Palladium-site zinc (Zn_Pd) in Pd12V [Im-3, cubic] (1-in-24 replacement) was studied in r2SCAN+SOC, where its substitution energy equals -1.2 eV.
Within EAM (force field), the (100) facet of Au5Ta [C2/m, monoclinic] (6.0 Å slab) is found to have a surface energy of 0.7 J/m2.
Within SCAN+rVV10, germanium-site tin (SnGe) in Al3ZnSc3Ge2 [P31m, trigonal] (1-in-6 replacement) (remark: doubtful: it includes the strain energy of another functional's geometry) is found to have a substitution energy of 0.7 eV.
Within rVV10, platinum-site gold (AuPt) (site 3 of 3) in SnPt3SeS7 [Cm, monoclinic] (8.33% Au doping) is found to have a net spin moment of the cell of 0.999 μB and a largest spin moment on one atom of 0.192 μB.
Within r2SCAN+SOC, InNb6S8 [P3, trigonal] is found to have a density of states within about 0.4 eV of the Fermi level of 0.289 states/eV per atom.
Within DFT-LDA, molybdenum-site lutetium (LuMo) (site 1 of 2) in β′-MoO3 (1-in-8 replacement) (remark: doubtful: it includes the strain energy of another functional's geometry) is found to have a substitution energy of 3.3 eV.
Ge substituting for Sb in USbBi [P4/nmm] (1 in 8) was studied in DFT-LDA, where its density of states within about 0.4 eV of the Fermi level equals 2.292 states/eV per atom, its spin polarisation near the Fermi level equals 1.89 %, its net spin moment of the cell equals 0.496 μB and its largest spin moment on one atom equals 1.862 μB.
Within DFT-LDA, chlorine-site tellurium (TeCl) in Rb2GeCl4Br2 [I4/mmm, tetragonal] (1-in-16 replacement) is found to have a net spin moment of the cell of 1 μB and a largest spin moment on one atom of 0.383 μB.
Platinum-site lithium (LiPt) in PtK3H5 [P4/mbm, tetragonal] (1-in-4 replacement) was studied in HSE06 hybrid DFT, where its calculated widest gap near the Fermi level equals 2.328 eV, its calculated gap between filled and empty levels equals 1.417 eV, its net spin moment of the cell equals 1 μB and its largest spin moment on one atom equals 0.108 μB.
Within r2SCAN meta-GGA, a neutral missing gallium atom (VGa) in Ga2AgSc2 [P4/mbm, tetragonal] (periodic cell with 30 atoms) is found to have a density of states within about 0.4 eV of the Fermi level of 0.615 states/eV per atom.
Within r2SCAN+rVV10, a neutral missing rhenium atom (VRe) in ReRb2Br6 [Fm-3m, cubic] (periodic cell with 36 atoms) (remark: not the ground state; doubtful: the moment doesn't fit the electron count, so bands are partly filled on this k-mesh) is found to have a net spin moment of the cell of 11.44 μB and a largest spin moment on one atom of 2.025 μB.
The (100) surface of Rb2MgCl2I2 [I4/mmm] (5.1 Å film) was studied in HSE06 hybrid DFT, where its electron affinity equals 1.8 eV.